Simulation summary

We ran r²SCAN on YRhAl11 [C2/m] and found that its distance between nearest aluminum atoms is 2.58 angstrom, its nearest-neighbour Rh–Al distance is 2.58 angstrom and its nearest-neighbour Y–Al distance is 3.25 angstrom.